The reaction [C4H9S]* + Ru(tmm)(CO)3 → [C4H9S]Ru(tmm)(CO)2* + CO (Ru(tmm)(CO)3 = tricarbonyl(trimethylenemethane)ruthenium) at a full inhibitor layer of butanethiol (bound by BuSH → C4H9S* + ½ H2; 5.6 per nm²) on clean TiN(100) surface (in-plane cell area 1.78 nm², pressure of the gas 10 Pa) was studied in transition-state theory on optB88-vdW//r2SCAN+rVV10 (remark: not checked against measurements; from a constrained structure, not a true saddle; its electronic state is in doubt; the reference layer relaxed to a lower form; with estimated vibrations), where its Arrhenius parameter E_a for the rate constant from the adsorbed state at 250 °C equals 5.03 eV and its decadic logarithm of the rate coefficient in s⁻¹ for reaction out of the adsorbed state at 250 °C equals -37.2.